First-principles data

compound	space group	case	method	remark	result
W$_3$Ge	P4/nmm	-	DFT-r2SCAN	-	bulk modulus B 261 GPa
NdCoSi$_2$	Cmcm	-	DFT-r2SCAN	-	bulk modulus B 126 GPa
cubic lanthanum aluminate	-	-	HSE06 (on a learned potential's structures, which DFT didn't relax again where its forces were small, with any size correction from that potential's own relaxations, and in HSE06's lattice)	here with no correction for the supercell's size	E$_m$ (Cu_i, lowest-barrier path, HSE06) 1.04 eV
V$_{20}$PTe$_{15}$	Pm	-	DFT-PBEsol	-	bulk modulus B 72 GPa
Ho$_3$TaO$_7$	P1	-	DFT-r2SCAN	-	G-modulus 83 GPa; Young's modulus of elasticity 214 GPa
Lu$_3$Al$_3$Ti$_2$O$_{12}$	Ia-3d	neutral missing aluminum atom (V$_{\mathrm{Al}}$)	DFT-r2SCAN	-	net moment change per monovacancy (ΔM$_{vac}$) -1 μB
SrCuBeGaSe$_4$	P3$_1$	selenium-site arsenic (As$_{\mathrm{Se}}$)	r2SCAN, against HSE06's band edges	-	donor energy level below the bottom of the conduction band 2.45 eV; acceptor ionisation energy (E$_A$ − E$_V$) 0.95 eV; deepest defect transition level, from the nearer of the VBM and CBM 0.95 eV; photon energy at the acceptor emission maximum 1.51 eV; classical energy barrier to non-radiative capture at the defect 2.45 eV
LiHg2AlO4	P2/c	-	DFT-PBEsol	-	magnetization M 0.0 Bohr magnetons per atom
γ′-TiCo$_3$	-	-	DFT-r2SCAN	-	mass per unit volume 8.08 g/cm^3; energy relative to competing phases 47 meV/atom; cohesive energy per atom 4.88 eV atom⁻¹; DOS at the Fermi level 0.85 per eV per atom
MoZn$_4$In$_8$Sn$_3$Sb$_{15}$Te	Cm	-	r2SCAN+rVV10	the magnetic order is undecided	magnetization M 0.1 Bohr magnetons per atom
Eu$_4$Hf$_{13}$N$_{21}$	C2/m	-	DFT-r2SCAN	the magnetic order is undecided	magnetization M 0.7 Bohr magnetons per atom
Ni$_7$Si	Fm-3m	-	r2SCAN, from the Fermi surface	-	average plasma frequency 4.07 eV
CaY$_4$Mg$_3$Al$_4$Hf$_4$O$_{24}$	I-4	-	PBEsol, at the ground state's structure	-	Ce(III) 5d level depth below E$_C$ (est.) 0.62 eV
CaTbAlTe4	Pnma	-	DFT-HSE06	4f levels left out	calculated band gap 2.0 eV
Cu3SCl2	Imm2	-	DFT-r2SCAN	-	DOS at the Fermi level 0.593 per eV per atom
LaZrN$_2$	R-3m	(10-14) slab	DFT-r2SCAN	-	work function φ 1.7 eV